Computed values

formula & case & method & remark & core-level N 1s binding-energy shift (relative to N bonded to H and 2 C in gaseous HNMe2) [eV] & initial-state part of the N 1s shift (relative to N bonded to H and 2 C in gaseous HNMe2) [eV] & final-state (screening) part of the N 1s shift (relative to N bonded to H and 2 C in gaseous HNMe2) [eV] \\
\hline
amorphous HfO$_{2}$ bearing 6.7 OH groups per square nanometer & N atom (bonded to H and 2 C, and to Hf of the surface) of intact adsorbed HNMe2, coverage 0.84 × 10¹⁴ cm⁻² & r2SCAN ΔSCF on r2SCAN+rVV10 geometries & not checked against measurements; one small patch, and a learned potential made the glass & -0.10 & 1.50 & -1.60 \\